According to AM05, AlGaS2Te [Imm2] (1/1 SL) has a calculated band gap of 1.94 eV.